Simulation summary

According to HSE06 (partly with r2SCAN force constants) + T-matrix and Boltzmann transport, V on In's site in ZnInGaO4 (R3m) (ordered model, charge +2, no free-carrier scattering, 1e20 defects/cm³) (remark: the same calculation in r2SCAN missed its lab check on dopants that give free carriers; the defect's scattering is probably a little low; the change in the bonds probably reaches beyond the atoms calculated; the real, disordered material conducts heat much less well) has an avg. phonon-defect scattering rate (ΔIFC only, f = 0.5 THz) of 0.078 ns⁻¹, an avg. phonon-defect scattering rate (ΔIFC only, f = 1 THz) of 1.1 ns⁻¹, an avg. phonon-defect scattering rate (ΔIFC only, f = 1.5 THz) of 6.5 ns⁻¹, an avg. phonon-defect scattering rate (ΔIFC only, f = 2 THz) of 27 ns⁻¹, an avg. phonon-defect scattering rate (ΔIFC only, f = 3 THz) of 100 ns⁻¹ and an avg. phonon-defect scattering rate (ΔIFC only, f = 4 THz) of 110 ns⁻¹.
At the PBEsol with a finer k-mesh on r2SCAN+rVV10 geometries level, an orthorhombic (Pca2_1) Hf<sub>0.5</sub>Zr<sub>0.5</sub>O<sub>2</sub>(001) ferroelectric capacitor with W(110) electrodes at zero bias (8 cation planes thick, ordered alloy, bcc W strained to fit the film, abrupt single-domain model, polarization counted from cubic fluorite, with 1/2 O added for each outermost cation at its top interface, at the bottom electrode) (remark: the same calculation in r2SCAN+rVV10 missed its lab check; includes any change in the interface's bonding) shows a change in the interfacial barrier E<sub>C</sub> − E<sub>F</sub> on ferroelectric switching (P away from minus toward the electrode) of -0.30 eV.
At the optB88-vdW//rev-vdW-DF2 level, TiCl<sub>2</sub>(ads) → TiCl(ads) + Cl(ads) on TiSi(210) (Si termination, b < c < a setting) (remark: the same calculation in rev-vdW-DF2 missed its lab check; the top lies below the separated reactants or products) shows an E<sub>a</sub> from the adsorbed reactant of 1.07 eV.
At the ωB97M-V//ωB97X-D3(BJ) level, the gas-phase dissociative ionization e⁻ + BMe2Cl → BMeCl + CH3⁺ + 2 e⁻ (remark: not checked against measurements) shows a thermodynamic threshold (T = 0 K) of 14.29 eV.
At the ωB97M-V//ωB97X-D3(BJ) level, gaseous W(CO)2(NO) (name: dicarbonyl(nitrosyl)tungsten) shows a tungsten 5d content of the orbital vacated by vertical electron removal of 35 %, an oxygen 2p content of the orbital vacated by vertical electron removal of 19 %, a carbon 2p content of the orbital vacated by vertical electron removal of 15 %, a nitrogen 2p content of the orbital vacated by vertical electron removal of 14 %, a proportion of the orbital losing an electron on vertical ionization that is not described by the free atoms' occupied shells of 8 % and a root-mean-square radius of the orbital emptied on vertical ionisation of 2.1 Å.
According to ωB97M-V//PBE0-D3(BJ), gaseous Pt(nacnac)2 (nacnac: N,N'-dimethyl-2,4-pentanediiminato) has a ground-state multiplicity of 1.
According to r2SCAN + T-matrix and Boltzmann transport, the Ba<sub>Si</sub> defect in 4H-silicon carbide (4H, Si(k) site, q = -2, defect concentration 1×10²⁰ cm⁻³, free-carrier scattering neglected) (remark: this method missed its lab check on dopants that give free carriers; the defect's scattering is probably a little low) has an avg. phonon-defect scattering rate (ΔIFC only, f = 2 THz) of 0.69 ns⁻¹, an avg. phonon-defect scattering rate (ΔIFC only, f = 3 THz) of 4.0 ns⁻¹, an avg. phonon-defect scattering rate (ΔIFC only, f = 4 THz) of 23 ns⁻¹, an avg. phonon-defect scattering rate (ΔIFC only, f = 6 THz) of 330 ns⁻¹, an avg. phonon-defect scattering rate (ΔIFC only, f = 8 THz) of 160 ns⁻¹ and an avg. phonon-defect scattering rate (ΔIFC only, f = 12 THz) of 97 ns⁻¹.
At the PBEsol on rescaled r2SCAN geometries (VASP) level, As on Au's site at the coherent twin boundary on (111) in Au (Fm-3m) (relative to its site in the bulk) (remark: not checked against measurements) shows a site energy at 0.0 Å from the fault center (hexagonal stacking) of -0.050 eV and a site energy ΔE in a cubic (ABC) stacking environment, 2.4 Å from the central plane of the planar defect of -0.046 eV.
At the RPBE on r2SCAN+rVV10 geometries level, a shorted W(110)/t-HfO<sub>2</sub>(100) (P42/nmc)/W(110) capacitor (8 cation planes thick, clamped to the polar phase's lattice, pseudocubic indices, fourfold axis in the plane along the polar phase's long axis, bcc W strained to fit the film, abrupt single-domain model) (remark: the same calculation in HSE06 missed its lab check) shows a conduction band offset from the electrode Fermi level, mean of both interfaces of 1.31 eV and an average p-type Schottky barrier height of the two interfaces of 3.44 eV.
According to r2SCAN-D4//ωB97X-D3(BJ), the gas-phase dissociative ionization e⁻ + Si(iPr)Cl3 → Si(iPr)Cl2 + Cl⁺ + 2 e⁻ (remark: not checked against measurements) has a thermodynamic threshold (T = 0 K) of 17.71 eV.
According to harmonic transition-state theory on rev-vdW-DF2, the surface reaction Ru(C<sub>2</sub>H<sub>5</sub>)_ads → Ru(CH<sub>3</sub>CH)_ads + H_ads on single-crystal Ru(0001) (remark: this method missed its lab check on barriers) has a log10 of the forward rate constant in s⁻¹ at 200 °C of 9.3, a log10 of the forward rate constant in s⁻¹ at 300 °C of 9.9, a log10 of the forward rate constant in s⁻¹ at 400 °C of 10.3 and a log10 of the reverse rate constant in s⁻¹ at 300 °C, per site at unit coverages of 7.9.
According to B2GP-PLYP-D3(BJ)//ωB97X-D3(BJ), gaseous P(NH2)2 (name: diamidophosphorus) (remark: not checked against measurements) has a vertical IP of 6.76 eV, an adiabatic IP of 6.00 eV, an adiabatic electron affinity (EA_a) of 0.24 eV and an anion vertical detachment energy of 0.66 eV.